| formula | space group | system | theory | remark | result |
|---|---|---|---|---|---|
| InAl₂C | P6₃/mmc, No. 194 | Pb_In center, 1 in 8 | DFT-LDA | doubtful: it includes the strain energy of another functional's geometry | ΔE_sub 0.29 eV |
| Y₃AsS₂ | P3̄m1, No. 164 | (112̄0)-oriented surface, 5.9 Å film | r2SCAN meta-GGA | - | N(E) within ~0.2 eV of E_F 0.334 states/eV per atom |
| YbPdTl | P31m, No. 157 | Zr_Yb center, 1 in 9 | HSE06 hybrid DFT | doubtful: it includes the strain energy of another functional's geometry | ΔE_sub 0.74 eV |
| Fe₄IrAl₅ | - | (110)-cut slab, about 8 Å thick | DFT-LDA | - | work function Φ 4.74 eV |
| La₆Ge₂AsTe₃ | P1̄, No. 2 | Geᵢ⁰ center, 36-atom cell | r2SCAN meta-GGA | - | N(E) within ~0.4 eV of E_F 0.298 states/eV per atom |
| CrFe3Ir4 | I4/mmm | - | BEEF-vdW | - | N(E) within ~0.2 eV of E_F 1.087 states/eV per atom; spin polarization around the Fermi energy 2.24 %; highest spin moment of any atom 2.410 μ_B |
| ZrSnS₂Se₂ | C2/m, No. 12 | - | HSE06+D3 | - | calculated electronic band gap 0.57 eV |
| Cu3Ge | P63/mmc | Ag substituting for Cu, 1 in 18 | DFT (PBEsol) | - | ΔE_sub 0.53 eV |
| Mg₂Pd | I4/mcm, No. 140 | (100)-oriented surface, 12.6 Å film | mBEEF | doubtful: it includes the strain energy of another functional's geometry | surface energy γ 1.33 J/m2 |
| HgZn4S4Se | Imm2 | (100) surface, 3.9 Å film | HSE06 hybrid DFT | - | calculated lowest direct band-gap energy E_dir 2.989 eV |
| NaIO₃ | Pnma, No. 62 | (100)-oriented surface, 6.4 Å film | HSE06 hybrid DFT | - | calculated electronic band gap 5.16 eV |
| AlAsO₄ | Cmmm, No. 65 | (100)-oriented surface, 6.0 Å film | r2SCAN meta-GGA | - | mean NN distance 1.752 Å; height difference between the highest and lowest nuclei in the film 5.747 Å; shortest nearest-neighbor distance 1.688 Å |